Relaxed structures from a DFT study of the fcc Cu(111) / 15.1 O atoms per nm² / fcc Cu(111) junction

They can include metastable forms and reference structures, such as a clean host or a free molecule. Learned potentials proposed many of the starting structures, and made any amorphous part.

One of the parted halves (Cu65O5), relaxed in r2SCAN with the first 24 atoms held:
70
Lattice="8.7589 0 0 -4.3794 7.5854 0 0 0 33" pbc="T T F"
Cu 2.92 0 6.5
Cu 7.299 0 6.5
Cu 0.73 1.264 6.5
Cu 5.109 1.264 6.5
Cu -1.46 2.528 6.5
Cu 2.92 2.528 6.5
Cu 0.73 3.793 6.5
Cu 5.109 3.793 6.5
Cu -1.46 5.057 6.5
Cu 2.92 5.057 6.5
Cu -3.65 6.321 6.5
Cu 0.73 6.321 6.5
Cu 1.46 0 8.564
Cu 5.839 0 8.564
Cu -0.73 1.264 8.564
Cu 3.65 1.264 8.564
Cu 1.46 2.528 8.564
Cu 5.839 2.528 8.564
Cu -0.73 3.793 8.564
Cu 3.65 3.793 8.564
Cu -2.92 5.057 8.564
Cu 1.46 5.057 8.564
Cu -0.73 6.321 8.564
Cu 3.65 6.321 8.564
Cu -0.003 0.003 10.622
Cu 2.203 1.261 10.616
Cu 6.571 1.261 10.625
Cu 0.01 2.527 10.614
Cu 4.391 2.521 10.623
Cu -2.178 3.797 10.612
Cu 2.208 3.785 10.621
Cu 0.013 5.062 10.62
Cu 4.386 5.056 10.615
Cu -2.176 6.326 10.62
Cu 2.195 6.324 10.617
Cu 0.01 7.584 10.655
Cu 2.929 0.003 12.72
Cu 0.76 1.255 12.677
Cu 5.125 1.264 12.725
Cu -1.448 2.523 12.658
Cu 2.941 2.507 12.701
Cu 0.751 3.791 12.655
Cu 5.127 3.786 12.659
Cu -1.434 5.07 12.687
Cu 2.921 5.063 12.677
Cu -3.637 6.324 12.652
Cu 0.754 6.316 12.719
Cu 2.916 7.579 12.701
Cu -0.728 1.277 14.677
Cu 1.454 2.491 14.711
Cu -0.748 3.795 14.674
Cu 3.688 3.79 14.671
Cu -2.883 5.036 14.674
Cu 3.64 6.284 14.707
Cu 5.923 0.003 14.843
Cu 3.632 1.33 14.848
Cu 5.873 2.556 14.751
Cu 1.478 5.04 14.76
Cu -0.739 6.274 14.774
Cu -2.921 7.583 14.758
O -0.008 7.551 15.914
O 0.897 3.824 16.279
O -3.64 6.418 16.268
Cu 8.246 0.048 16.834
Cu -0.333 2.601 16.849
Cu 2.569 3.315 16.837
Cu 4.674 4.743 16.852
Cu 5.7 2.187 17.225
O 7.288 1.385 17.567
O 4.203 3.147 17.574

One of the parted halves (Cu55O5), relaxed in r2SCAN with the first 24 atoms held:
60
Lattice="8.7589 0 0 -4.3794 7.5854 0 0 0 33" pbc="T T F"
Cu 2.937 0.003 24.063
Cu 7.316 0.003 24.063
Cu 0.747 1.267 24.063
Cu 5.127 1.267 24.063
Cu -1.442 2.531 24.063
Cu 2.937 2.531 24.063
Cu 0.747 3.796 24.063
Cu 5.127 3.796 24.063
Cu -1.442 5.06 24.063
Cu 2.937 5.06 24.063
Cu -3.632 6.324 24.063
Cu 0.747 6.324 24.063
Cu 1.477 0.003 26.128
Cu 5.857 0.003 26.128
Cu -0.713 1.267 26.128
Cu 3.667 1.267 26.128
Cu 1.477 2.531 26.128
Cu 5.857 2.531 26.128
Cu -0.712 3.796 26.128
Cu 3.667 3.796 26.128
Cu -2.902 5.06 26.128
Cu 1.477 5.06 26.128
Cu -0.713 6.324 26.128
Cu 3.667 6.324 26.128
O 4.805 4.051 17.042
O 0.005 0.958 17.196
Cu 1.719 0.825 17.746
Cu 4.257 2.453 17.68
Cu 3.395 4.938 17.737
O 3.54 0.768 17.777
Cu -0.222 2.644 17.803
Cu -2.331 4.229 17.785
Cu 3.101 7.428 17.839
O 1.895 5.988 17.916
Cu 0.409 7.042 17.912
O -0.565 4.408 18.133
Cu 1.495 5.094 19.817
Cu 3.63 1.222 19.879
Cu 1.451 2.5 19.899
Cu 5.835 2.549 19.888
Cu 3.64 3.758 19.939
Cu 5.864 0.059 20.04
Cu 8.027 1.266 19.97
Cu -0.726 3.821 19.993
Cu 5.806 5.064 20.02
Cu -0.75 6.317 20.032
Cu 3.695 6.312 20.016
Cu -2.942 7.56 20.035
Cu 2.177 3.806 21.943
Cu 4.373 0.013 22.016
Cu 8.752 0.007 22.035
Cu 2.202 1.287 21.994
Cu 6.576 1.287 22.01
Cu 0.01 2.535 21.999
Cu 4.383 2.521 21.967
Cu -2.176 3.783 22.012
Cu 4.376 5.039 22.028
Cu 0.031 5.06 22.002
Cu -2.187 6.316 22.037
Cu 2.183 6.313 22.007

One of the parted halves (Cu65O4), relaxed in r2SCAN with the first 24 atoms held:
69
Lattice="8.7589 0 0 -4.3794 7.5854 0 0 0 33" pbc="T T F"
Cu 2.92 0 6.5
Cu 7.299 0 6.5
Cu 0.73 1.264 6.5
Cu 5.109 1.264 6.5
Cu -1.46 2.528 6.5
Cu 2.92 2.528 6.5
Cu 0.73 3.793 6.5
Cu 5.109 3.793 6.5
Cu -1.46 5.057 6.5
Cu 2.92 5.057 6.5
Cu -3.65 6.321 6.5
Cu 0.73 6.321 6.5
Cu 1.46 0 8.564
Cu 5.839 0 8.564
Cu -0.73 1.264 8.564
Cu 3.65 1.264 8.564
Cu 1.46 2.528 8.564
Cu 5.839 2.528 8.564
Cu -0.73 3.793 8.564
Cu 3.65 3.793 8.564
Cu -2.92 5.057 8.564
Cu 1.46 5.057 8.564
Cu -0.73 6.321 8.564
Cu 3.65 6.321 8.564
Cu 0.008 0.001 10.614
Cu 2.197 1.263 10.62
Cu 6.574 1.265 10.613
Cu 0.011 2.528 10.615
Cu 4.388 2.534 10.616
Cu -2.183 3.798 10.627
Cu 2.197 3.788 10.619
Cu -0.001 5.056 10.648
Cu 4.386 5.059 10.615
Cu -2.176 6.321 10.639
Cu 2.189 6.319 10.613
Cu 0.005 7.582 10.63
Cu 2.936 0.015 12.713
Cu 7.313 0.006 12.67
Cu 0.736 1.263 12.678
Cu 5.119 1.27 12.67
Cu -1.437 2.531 12.659
Cu 2.942 2.507 12.69
Cu 0.752 3.786 12.685
Cu 5.116 3.821 12.689
Cu -1.478 5.055 12.736
Cu 2.925 5.053 12.667
Cu -3.633 6.325 12.68
Cu 0.744 6.32 12.698
Cu 5.87 2.586 14.648
Cu 1.465 0.031 14.717
Cu -0.733 1.325 14.734
Cu 1.472 2.511 14.72
Cu 3.644 3.744 14.687
Cu -0.713 3.824 14.748
Cu 1.457 5.052 14.746
Cu -0.716 6.3 14.723
Cu 3.625 6.33 14.669
Cu 1.496 7.577 14.711
Cu 3.704 1.207 14.805
Cu -2.918 5.093 14.879
O 4.641 5.92 16.423
O 4.202 1.132 16.7
Cu 8.44 0.021 16.812
Cu 5.973 1.463 16.809
Cu 3.101 4.968 16.782
Cu 3.012 2.479 16.904
Cu 0.334 2.842 16.93
O 7.737 1.644 17.241
O 1.827 3.807 17.37

One of the parted halves (Cu55O6), relaxed in r2SCAN with the first 24 atoms held:
61
Lattice="8.7589 0 0 -4.3794 7.5854 0 0 0 33" pbc="T T F"
Cu 2.937 0.003 24.063
Cu 7.316 0.003 24.063
Cu 0.747 1.267 24.063
Cu 5.127 1.267 24.063
Cu -1.442 2.531 24.063
Cu 2.937 2.531 24.063
Cu 0.747 3.796 24.063
Cu 5.127 3.796 24.063
Cu -1.442 5.06 24.063
Cu 2.937 5.06 24.063
Cu -3.632 6.324 24.063
Cu 0.747 6.324 24.063
Cu 1.477 0.003 26.128
Cu 5.857 0.003 26.128
Cu -0.713 1.267 26.128
Cu 3.667 1.267 26.128
Cu 1.477 2.531 26.128
Cu 5.857 2.531 26.128
Cu -0.712 3.796 26.128
Cu 3.667 3.796 26.128
Cu -2.902 5.06 26.128
Cu 1.477 5.06 26.128
Cu -0.713 6.324 26.128
Cu 3.667 6.324 26.128
O 0.462 1.52 17.058
O 5.699 4.09 17.122
Cu 2.117 1.2 17.662
Cu 4.945 2.533 17.706
Cu 0.474 3.204 17.72
Cu 8.27 0.147 17.784
O 3.911 0.999 17.826
Cu -1.496 4.702 17.79
Cu 4.368 5.084 17.798
O 0.35 5.043 17.863
Cu 0.079 6.849 17.887
O 2.992 6.17 18.21
O 6.569 1.266 18.745
Cu 1.451 5.056 19.69
Cu 3.633 1.242 19.865
Cu 1.489 2.526 19.932
Cu 3.688 3.751 19.906
Cu -2.954 7.582 19.897
Cu -0.688 1.317 19.994
Cu 5.878 2.577 20.009
Cu -0.703 3.797 20.027
Cu -2.909 5.059 19.969
Cu 3.663 6.29 20.021
Cu 1.427 7.567 19.983
Cu -0.796 6.315 20.07
Cu 2.195 3.818 21.931
Cu 4.384 0.013 22.016
Cu 2.213 1.265 21.968
Cu 6.579 1.259 22.045
Cu 0.029 2.523 22.026
Cu 4.372 2.528 21.984
Cu -2.182 3.802 22.031
Cu 0.034 5.061 22.01
Cu 4.38 5.05 22.018
Cu -2.21 6.331 22.026
Cu 2.172 6.306 21.987
Cu -4.371 7.583 22.005

One of the parted halves (Cu65O6), relaxed in r2SCAN with the first 24 atoms held:
71
Lattice="8.7589 0 0 -4.3794 7.5854 0 0 0 33" pbc="T T F"
Cu 2.92 0 6.5
Cu 7.299 0 6.5
Cu 0.73 1.264 6.5
Cu 5.109 1.264 6.5
Cu -1.46 2.528 6.5
Cu 2.92 2.528 6.5
Cu 0.73 3.793 6.5
Cu 5.109 3.793 6.5
Cu -1.46 5.057 6.5
Cu 2.92 5.057 6.5
Cu -3.65 6.321 6.5
Cu 0.73 6.321 6.5
Cu 1.46 0 8.564
Cu 5.839 0 8.564
Cu -0.73 1.264 8.564
Cu 3.65 1.264 8.564
Cu 1.46 2.528 8.564
Cu 5.839 2.528 8.564
Cu -0.73 3.793 8.564
Cu 3.65 3.793 8.564
Cu -2.92 5.057 8.564
Cu 1.46 5.057 8.564
Cu -0.73 6.321 8.564
Cu 3.65 6.321 8.564
Cu -0.008 0.017 10.642
Cu 2.198 1.26 10.633
Cu 6.571 1.259 10.621
Cu 0.027 2.522 10.616
Cu 4.387 2.518 10.607
Cu -2.177 3.784 10.581
Cu 2.217 3.789 10.634
Cu 0.034 5.059 10.611
Cu 4.375 5.07 10.602
Cu -2.184 6.334 10.614
Cu 2.197 6.33 10.628
Cu -0.002 7.571 10.667
Cu -1.422 2.521 12.64
Cu 5.132 3.806 12.602
Cu -1.412 5.062 12.585
Cu 7.292 0.003 12.732
Cu 0.771 1.253 12.743
Cu 5.11 1.253 12.683
Cu 2.945 2.51 12.699
Cu 0.765 3.789 12.673
Cu 2.914 5.09 12.704
Cu -3.646 6.339 12.654
Cu 0.733 6.306 12.763
Cu -1.458 7.555 12.774
Cu -2.817 5.1 14.545
Cu 5.861 2.551 14.631
Cu -0.716 3.811 14.634
Cu 3.747 3.838 14.634
Cu -0.737 1.319 14.749
Cu 3.611 1.339 14.781
Cu 1.47 2.529 14.768
Cu 1.466 5.082 14.817
Cu 3.671 6.322 14.779
Cu 1.515 7.574 14.792
Cu 1.483 0.008 14.858
Cu -0.686 6.309 15.895
O 4.516 0.324 16.143
O -1.61 4.752 16.066
O 4.941 6.498 16.327
O 1.34 3.809 16.359
Cu 2.996 3.217 16.834
Cu 5.042 4.666 16.801
Cu 5.838 1.446 16.943
Cu -0.09 2.786 16.901
Cu 8.278 0.253 16.963
O 4.676 2.97 17.396
O 7.49 1.687 17.723

One of the parted halves (Cu55O4), relaxed in r2SCAN with the first 24 atoms held:
59
Lattice="8.7589 0 0 -4.3794 7.5854 0 0 0 33" pbc="T T F"
Cu 2.937 0.003 24.063
Cu 7.316 0.003 24.063
Cu 0.747 1.267 24.063
Cu 5.127 1.267 24.063
Cu -1.442 2.531 24.063
Cu 2.937 2.531 24.063
Cu 0.747 3.796 24.063
Cu 5.127 3.796 24.063
Cu -1.442 5.06 24.063
Cu 2.937 5.06 24.063
Cu -3.632 6.324 24.063
Cu 0.747 6.324 24.063
Cu 1.477 0.003 26.128
Cu 5.857 0.003 26.128
Cu -0.713 1.267 26.128
Cu 3.667 1.267 26.128
Cu 1.477 2.531 26.128
Cu 5.857 2.531 26.128
Cu -0.712 3.796 26.128
Cu 3.667 3.796 26.128
Cu -2.902 5.06 26.128
Cu 1.477 5.06 26.128
Cu -0.713 6.324 26.128
Cu 3.667 6.324 26.128
O 0.552 0.88 17.225
O 4.376 4.064 17.227
Cu 7.786 0.041 17.77
Cu -0.092 2.488 17.766
Cu 6.106 4.062 17.79
Cu 3.04 5.169 17.811
Cu 2.258 0.784 17.933
Cu 4.03 2.395 17.918
O 1.848 6.62 17.867
Cu 4.592 0.015 17.968
O -0.854 4.119 17.983
Cu 1.484 2.52 19.888
Cu 5.808 2.524 19.9
Cu -0.734 3.835 19.892
Cu 1.473 5.061 19.938
Cu -0.762 6.347 19.943
Cu 3.643 1.211 19.953
Cu -0.727 1.287 19.968
Cu 3.635 3.809 19.975
Cu 5.82 5.07 20.022
Cu 3.692 6.319 20.007
Cu 1.524 7.576 20
Cu -2.948 7.566 20.051
Cu 8.749 0.015 22.035
Cu 2.197 1.283 22.015
Cu 6.568 1.276 21.993
Cu 0.007 2.548 21.974
Cu 4.385 2.525 21.991
Cu -2.172 3.775 21.994
Cu 2.183 3.792 21.988
Cu 0.001 5.058 21.969
Cu 4.386 5.052 22.033
Cu -2.176 6.318 22.029
Cu 2.19 6.311 22.022
Cu 0.009 7.581 22.015

One of the parted halves (Cu67O5), relaxed in r2SCAN with the first 24 atoms held:
72
Lattice="8.7589 0 0 -4.3794 7.5854 0 0 0 33" pbc="T T F"
Cu 2.92 0 6.5
Cu 7.299 0 6.5
Cu 0.73 1.264 6.5
Cu 5.109 1.264 6.5
Cu -1.46 2.528 6.5
Cu 2.92 2.528 6.5
Cu 0.73 3.793 6.5
Cu 5.109 3.793 6.5
Cu -1.46 5.057 6.5
Cu 2.92 5.057 6.5
Cu -3.65 6.321 6.5
Cu 0.73 6.321 6.5
Cu 1.46 0 8.564
Cu 5.839 0 8.564
Cu -0.73 1.264 8.564
Cu 3.65 1.264 8.564
Cu 1.46 2.528 8.564
Cu 5.839 2.528 8.564
Cu -0.73 3.793 8.564
Cu 3.65 3.793 8.564
Cu -2.92 5.057 8.564
Cu 1.46 5.057 8.564
Cu -0.73 6.321 8.564
Cu 3.65 6.321 8.564
Cu 0.01 0 10.625
Cu 4.392 0 10.605
Cu 2.188 1.272 10.606
Cu 6.592 1.262 10.628
Cu 0.004 2.547 10.632
Cu 4.384 2.529 10.615
Cu -2.182 3.78 10.634
Cu 2.198 3.806 10.634
Cu 4.384 5.039 10.632
Cu 0.004 5.057 10.615
Cu -2.192 6.314 10.606
Cu 2.213 6.324 10.628
Cu 2.932 0 12.612
Cu 7.302 0 12.739
Cu 5.141 1.245 12.66
Cu 0.725 1.279 12.673
Cu -1.441 2.51 12.74
Cu 2.927 2.542 12.666
Cu 0.739 3.83 12.713
Cu 5.119 3.757 12.713
Cu -1.452 5.044 12.666
Cu 2.938 5.076 12.74
Cu 0.761 6.342 12.66
Cu 5.104 6.307 12.673
Cu 1.526 0 14.638
Cu 3.653 1.258 14.621
Cu -0.726 6.328 14.621
Cu 5.83 2.448 14.73
Cu 1.459 2.565 14.724
Cu 5.838 5.021 14.724
Cu 1.45 5.138 14.73
Cu -0.698 1.27 14.786
Cu -0.742 3.795 14.791
Cu 3.637 3.792 14.791
Cu 3.681 6.316 14.786
Cu 5.602 0.001 16.426
O 8.347 0.001 16.399
Cu 3.01 0.001 16.578
O 5.719 1.877 16.67
O 1.339 5.71 16.669
Cu 0.889 1.276 16.883
Cu 6.238 3.644 16.919
Cu 1.858 3.943 16.919
Cu -3.491 6.311 16.883
Cu 3.925 2.196 16.993
Cu -0.454 5.391 16.993
O 2.213 2.313 17.642
O -2.165 5.274 17.641

One of the parted halves (Cu53O5), relaxed in r2SCAN with the first 24 atoms held:
58
Lattice="8.7589 0 0 -4.3794 7.5854 0 0 0 33" pbc="T T F"
Cu 2.937 0.003 24.063
Cu 7.316 0.003 24.063
Cu 0.747 1.267 24.063
Cu 5.127 1.267 24.063
Cu -1.442 2.531 24.063
Cu 2.937 2.531 24.063
Cu 0.747 3.796 24.063
Cu 5.127 3.796 24.063
Cu -1.442 5.06 24.063
Cu 2.937 5.06 24.063
Cu -3.632 6.324 24.063
Cu 0.747 6.324 24.063
Cu 1.477 0.003 26.128
Cu 5.857 0.003 26.128
Cu -0.713 1.267 26.128
Cu 3.667 1.267 26.128
Cu 1.477 2.531 26.128
Cu 5.857 2.531 26.128
Cu -0.712 3.796 26.128
Cu 3.667 3.796 26.128
Cu -2.902 5.06 26.128
Cu 1.477 5.06 26.128
Cu -0.713 6.324 26.128
Cu 3.667 6.324 26.128
O 0.878 3.557 17.127
O -0.224 6.948 17.233
Cu 0.368 5.251 17.56
Cu 5.452 0.502 17.795
Cu -0.472 2.578 17.813
Cu 2.438 3.122 17.916
Cu -1.875 6.723 17.948
O 6.848 1.584 18.341
O 4.062 2.609 18.546
O -3.543 6.39 18.65
Cu 5.83 2.575 19.795
Cu 3.64 1.213 19.869
Cu 1.491 5.041 19.918
Cu -2.857 5.061 19.906
Cu 3.646 6.324 19.862
Cu 1.453 0.094 20.001
Cu 7.985 1.261 19.972
Cu 1.394 2.545 20.02
Cu -0.701 3.848 19.962
Cu 3.665 3.838 20.007
Cu -0.671 6.308 20.012
Cu 1.47 7.508 20.072
Cu 6.558 3.796 21.942
Cu -0.006 0.017 22.001
Cu 4.37 0.015 22.022
Cu 2.211 1.268 22.002
Cu 6.563 1.285 22.015
Cu 0.002 2.523 22.022
Cu 4.406 2.524 21.987
Cu 2.205 3.801 22.028
Cu 0.02 5.049 22.022
Cu 4.394 5.069 21.996
Cu -2.18 6.319 22.026
Cu 2.232 6.306 21.997

One of the parted halves (Cu63O5), relaxed in r2SCAN with the first 24 atoms held:
68
Lattice="8.7589 0 0 -4.3794 7.5854 0 0 0 33" pbc="T T F"
Cu 2.92 0 6.5
Cu 7.299 0 6.5
Cu 0.73 1.264 6.5
Cu 5.109 1.264 6.5
Cu -1.46 2.528 6.5
Cu 2.92 2.528 6.5
Cu 0.73 3.793 6.5
Cu 5.109 3.793 6.5
Cu -1.46 5.057 6.5
Cu 2.92 5.057 6.5
Cu -3.65 6.321 6.5
Cu 0.73 6.321 6.5
Cu 1.46 0 8.564
Cu 5.839 0 8.564
Cu -0.73 1.264 8.564
Cu 3.65 1.264 8.564
Cu 1.46 2.528 8.564
Cu 5.839 2.528 8.564
Cu -0.73 3.793 8.564
Cu 3.65 3.793 8.564
Cu -2.92 5.057 8.564
Cu 1.46 5.057 8.564
Cu -0.73 6.321 8.564
Cu 3.65 6.321 8.564
Cu 8.753 0.006 10.628
Cu 2.195 1.264 10.616
Cu 6.578 1.263 10.628
Cu 0.016 2.526 10.615
Cu 4.391 2.523 10.614
Cu -2.18 3.785 10.593
Cu 2.213 3.79 10.624
Cu 0.022 5.062 10.624
Cu 4.379 5.059 10.641
Cu -2.188 6.333 10.607
Cu 2.199 6.322 10.634
Cu 0.008 7.577 10.628
Cu -1.468 5.087 12.608
Cu 7.314 0.003 12.732
Cu 0.76 1.242 12.704
Cu 5.117 1.245 12.675
Cu -1.418 2.514 12.676
Cu 2.952 2.509 12.676
Cu 0.764 3.786 12.659
Cu 5.145 3.782 12.659
Cu 2.904 5.074 12.722
Cu -3.634 6.34 12.666
Cu 0.723 6.333 12.733
Cu -1.434 7.581 12.704
Cu -0.8 3.911 14.555
Cu 1.554 2.491 14.694
Cu 5.822 2.593 14.689
Cu 3.635 3.762 14.688
Cu 5.807 5.003 14.699
Cu 3.692 1.22 14.767
Cu -0.591 1.283 14.811
Cu 1.456 5.089 14.771
Cu 3.605 6.284 14.802
Cu -2.781 7.524 14.796
Cu 1.491 7.574 14.762
O 5.119 6.233 15.889
O 6.635 1.45 15.973
O -0.12 5.103 15.98
O 0.677 1.715 16.438
Cu 0.379 3.475 16.603
Cu -0.477 6.69 16.752
Cu 5.112 1.218 16.878
Cu 2.311 1.217 16.969
O 3.734 0.574 17.835

One of the parted halves (Cu57O5), relaxed in r2SCAN with the first 24 atoms held:
62
Lattice="8.7589 0 0 -4.3794 7.5854 0 0 0 33" pbc="T T F"
Cu 2.937 0.003 24.063
Cu 7.316 0.003 24.063
Cu 0.747 1.267 24.063
Cu 5.127 1.267 24.063
Cu -1.442 2.531 24.063
Cu 2.937 2.531 24.063
Cu 0.747 3.796 24.063
Cu 5.127 3.796 24.063
Cu -1.442 5.06 24.063
Cu 2.937 5.06 24.063
Cu -3.632 6.324 24.063
Cu 0.747 6.324 24.063
Cu 1.477 0.003 26.128
Cu 5.857 0.003 26.128
Cu -0.713 1.267 26.128
Cu 3.667 1.267 26.128
Cu 1.477 2.531 26.128
Cu 5.857 2.531 26.128
Cu -0.712 3.796 26.128
Cu 3.667 3.796 26.128
Cu -2.902 5.06 26.128
Cu 1.477 5.06 26.128
Cu -0.713 6.324 26.128
Cu 3.667 6.324 26.128
O 0.24 0.427 17.03
O 4.621 4.635 17.031
O 1.696 6.325 17.029
Cu 1.905 0.859 17.632
Cu -0.221 2.086 17.632
Cu 4.159 2.976 17.634
Cu 6.286 4.203 17.633
Cu 0.49 5.098 17.63
Cu 0.49 7.552 17.629
O 3.645 1.265 17.854
O -0.734 3.798 17.855
Cu 7.293 0.009 18.013
Cu 2.912 5.051 18.013
Cu -3.638 6.324 18.016
Cu 3.649 1.268 19.9
Cu 1.456 2.53 19.907
Cu 5.836 2.534 19.906
Cu -0.731 3.795 19.901
Cu -0.731 6.324 19.909
Cu 1.462 0.001 19.996
Cu 5.837 0.007 19.994
Cu 8.022 1.268 19.994
Cu 3.643 3.795 19.995
Cu -2.918 5.062 19.996
Cu 1.458 5.056 19.994
Cu 3.646 6.324 20.044
Cu 0.014 0.015 22.041
Cu 4.367 0.003 21.989
Cu 2.205 1.283 21.987
Cu 6.573 1.27 22.01
Cu 0.014 2.546 21.987
Cu 4.394 2.517 21.987
Cu -2.174 3.78 21.988
Cu 2.193 3.793 22.01
Cu 4.393 5.048 22.041
Cu -0.012 5.06 21.989
Cu -2.18 6.324 22.011
Cu 2.182 6.324 22.041

One of the parted halves (Cu67O6), relaxed in r2SCAN with the first 24 atoms held:
73
Lattice="8.7589 0 0 -4.3794 7.5854 0 0 0 33" pbc="T T F"
Cu 2.92 0 6.5
Cu 7.299 0 6.5
Cu 0.73 1.264 6.5
Cu 5.109 1.264 6.5
Cu -1.46 2.528 6.5
Cu 2.92 2.528 6.5
Cu 0.73 3.793 6.5
Cu 5.109 3.793 6.5
Cu -1.46 5.057 6.5
Cu 2.92 5.057 6.5
Cu -3.65 6.321 6.5
Cu 0.73 6.321 6.5
Cu 1.46 0 8.564
Cu 5.839 0 8.564
Cu -0.73 1.264 8.564
Cu 3.65 1.264 8.564
Cu 1.46 2.528 8.564
Cu 5.839 2.528 8.564
Cu -0.73 3.793 8.564
Cu 3.65 3.793 8.564
Cu -2.92 5.057 8.564
Cu 1.46 5.057 8.564
Cu -0.73 6.321 8.564
Cu 3.65 6.321 8.564
Cu 0.012 0.001 10.629
Cu 2.192 1.274 10.611
Cu 6.591 1.257 10.62
Cu 0.014 2.542 10.629
Cu 4.384 2.531 10.614
Cu -2.179 3.784 10.618
Cu 2.206 3.807 10.628
Cu 4.389 5.05 10.637
Cu 0.006 5.059 10.605
Cu -2.191 6.318 10.617
Cu 2.214 6.325 10.63
Cu 0.006 7.584 10.61
Cu 2.925 0.003 12.638
Cu 5.139 1.242 12.647
Cu 0.738 1.273 12.688
Cu -1.437 2.509 12.698
Cu 2.931 2.548 12.677
Cu 0.757 3.834 12.692
Cu 5.131 3.767 12.695
Cu -1.443 5.044 12.667
Cu 2.957 5.079 12.738
Cu -3.646 6.32 12.696
Cu 0.761 6.338 12.652
Cu 2.926 7.579 12.755
Cu 3.652 1.262 14.632
Cu -0.702 6.336 14.629
Cu 5.82 2.456 14.678
Cu 1.517 2.589 14.735
Cu -0.747 3.876 14.743
Cu 5.849 5.01 14.731
Cu 1.499 5.169 14.713
Cu -2.837 7.574 14.712
Cu 8.019 1.217 14.754
Cu 3.672 3.789 14.789
Cu 3.721 6.304 14.831
O -0.037 2.6 15.961
O 4.29 7.407 16.402
Cu 1.373 7.555 16.399
O 5.838 1.827 16.567
O 1.502 5.702 16.635
Cu -1.206 7.563 16.628
Cu 6.396 3.561 16.935
Cu 1.126 1.202 16.989
Cu 4.085 2.165 16.999
Cu 2.146 3.998 16.976
Cu -0.272 5.393 17.044
Cu -3.221 6.18 16.958
O 2.431 2.352 17.701
O -1.937 5.137 17.735

One of the parted halves (Cu53O4), relaxed in r2SCAN with the first 24 atoms held:
57
Lattice="8.7589 0 0 -4.3794 7.5854 0 0 0 33" pbc="T T F"
Cu 2.937 0.003 24.063
Cu 7.316 0.003 24.063
Cu 0.747 1.267 24.063
Cu 5.127 1.267 24.063
Cu -1.442 2.531 24.063
Cu 2.937 2.531 24.063
Cu 0.747 3.796 24.063
Cu 5.127 3.796 24.063
Cu -1.442 5.06 24.063
Cu 2.937 5.06 24.063
Cu -3.632 6.324 24.063
Cu 0.747 6.324 24.063
Cu 1.477 0.003 26.128
Cu 5.857 0.003 26.128
Cu -0.713 1.267 26.128
Cu 3.667 1.267 26.128
Cu 1.477 2.531 26.128
Cu 5.857 2.531 26.128
Cu -0.712 3.796 26.128
Cu 3.667 3.796 26.128
Cu -2.902 5.06 26.128
Cu 1.477 5.06 26.128
Cu -0.713 6.324 26.128
Cu 3.667 6.324 26.128
O 0.725 3.764 16.967
O -0.276 7.187 17.207
Cu 0.292 5.46 17.493
Cu -0.562 2.776 17.75
Cu 5.359 0.724 17.849
Cu -1.901 6.86 17.942
Cu 2.148 3.6 18.12
O 6.807 1.741 18.347
O -3.537 6.4 18.644
Cu 3.634 6.303 19.824
Cu 3.638 1.282 19.866
Cu 7.991 1.271 19.932
Cu 5.802 2.548 19.872
Cu -2.886 5.032 19.887
Cu 1.488 5.063 19.941
Cu 1.453 0.091 20.018
Cu -0.687 3.85 19.976
Cu 3.646 3.77 19.985
Cu -0.69 6.321 19.996
Cu 1.437 2.524 20.052
Cu 1.45 7.527 20.071
Cu 4.37 0.015 22.025
Cu 8.742 0.016 21.982
Cu 2.208 1.26 22.021
Cu 6.571 1.279 22.022
Cu -0.007 2.525 22.022
Cu 4.408 2.528 21.983
Cu 2.2 3.802 22.046
Cu 6.558 3.805 21.951
Cu 0.015 5.06 22.019
Cu 4.397 5.072 21.991
Cu -2.182 6.319 22.02
Cu 2.232 6.311 21.995

One of the parted halves (Cu63O4), relaxed in r2SCAN with the first 24 atoms held:
67
Lattice="8.7589 0 0 -4.3794 7.5854 0 0 0 33" pbc="T T F"
Cu 2.92 0 6.5
Cu 7.299 0 6.5
Cu 0.73 1.264 6.5
Cu 5.109 1.264 6.5
Cu -1.46 2.528 6.5
Cu 2.92 2.528 6.5
Cu 0.73 3.793 6.5
Cu 5.109 3.793 6.5
Cu -1.46 5.057 6.5
Cu 2.92 5.057 6.5
Cu -3.65 6.321 6.5
Cu 0.73 6.321 6.5
Cu 1.46 0 8.564
Cu 5.839 0 8.564
Cu -0.73 1.264 8.564
Cu 3.65 1.264 8.564
Cu 1.46 2.528 8.564
Cu 5.839 2.528 8.564
Cu -0.73 3.793 8.564
Cu 3.65 3.793 8.564
Cu -2.92 5.057 8.564
Cu 1.46 5.057 8.564
Cu -0.73 6.321 8.564
Cu 3.65 6.321 8.564
Cu 4.386 0.007 10.609
Cu 2.19 1.27 10.623
Cu 6.583 1.258 10.629
Cu 0.011 2.517 10.618
Cu 4.395 2.534 10.629
Cu -2.186 3.788 10.621
Cu 2.198 3.795 10.611
Cu 0.001 5.066 10.607
Cu 4.4 5.051 10.635
Cu -2.187 6.32 10.63
Cu 2.192 6.322 10.617
Cu -4.366 7.582 10.626
Cu 0.732 3.8 12.639
Cu 0.756 1.253 12.72
Cu 5.142 1.263 12.673
Cu -1.442 2.522 12.672
Cu 2.931 2.552 12.668
Cu -1.457 5.051 12.672
Cu 2.944 5.055 12.651
Cu -3.641 6.319 12.726
Cu 0.73 6.349 12.684
Cu -1.456 7.584 12.651
Cu 2.945 7.56 12.693
Cu 5.131 3.781 12.765
Cu 3.64 1.289 14.627
Cu 1.437 5.099 14.629
Cu -0.646 1.205 14.712
Cu 1.457 2.535 14.734
Cu -0.691 3.785 14.688
Cu -0.67 6.372 14.717
Cu 1.473 0.035 14.804
Cu 5.825 0.003 14.773
Cu 5.833 2.549 14.808
Cu 3.659 3.728 14.81
Cu 5.853 5.006 14.793
Cu 3.649 6.274 14.782
O 6.644 1.235 16.027
O -2.153 6.319 16.032
O 2.882 4.96 16.065
Cu -1.058 2.492 16.826
Cu 1.404 4.201 16.848
Cu -1.132 5.049 16.85
O -0.136 3.776 17.709
